Simulation summary

Compound  Symmetry  System  Method  Result
K2SnSiH6  Pm  -  r2SCAN+rVV10  ΔH_f -0.16 eV atom⁻¹
ReAl4  Im-3m  -  DFT-r2SCAN  net magnetization 0.00 μB/atom
LiBrCl2  R-3m  -  DFT-r2SCAN  crystal density 2.70 g cm⁻³; cohesive energy (E_coh) 2.42 eV atom⁻¹
Mg2Sb  P-3m1  -  r2SCAN+rVV10  ΔH_f -0.28 eV atom⁻¹
Cs5TaCu2P4  P2_1/c  temperature: 200  Boltzmann equation in r2SCAN  mean relative phonon linewidth at 200 K (BTE, r2SCAN) 5.6 %; ratio of coherence conductivity κ_c to total lattice thermal conductivity κ_L at 200 K (BTE with the r2SCAN functional) 51 %
Ca(N3)2  Ccce  gap: HSE06, wavelength: 546, thickness: 500  r2SCAN with independent particles and HSE06's gap, at 546 nm  refractive index at 546 nm (for photon energies below the direct gap) 1.97; birefringence at 546 nm (if below the direct band gap) 1.019
Zn2I3Cl  P2221  -  r2SCAN+rVV10  crystal density 4.46 g cm⁻³; cohesive energy (E_coh) 2.35 eV atom⁻¹
TlIBr  I4/mmm  -  r2SCAN+rVV10  net magnetization 0.00 μB/atom
LiRhSeS  P3m1  temperature: 300, bands: hse06, carriers: holes, doping: 19  r2SCAN's bands fitted to HSE06's (with spin-orbit coupling)  electronic band gap used (HSE06 hybrid functional, spin-orbit effects included) 1.65 eV
KNaAu2H6  P4/m  -  DFT-r2SCAN  cell volume per atom 14.3 Å^3/atom
RbBaP  Pnma  -  r2SCAN+rVV10  Fröhlich α_e 1.08; large-polaron binding energy E_p (electrons) 28.3 meV; mean longitudinal optical phonon energy ħω_LO 26 meV; static dielectric constant used in the polaron calculation 12.5
Cs2NiF6 (cesium hexafluoronickelate(IV))  Fm-3m  -  r2SCAN+rVV10  net magnetization 0.00 μB/atom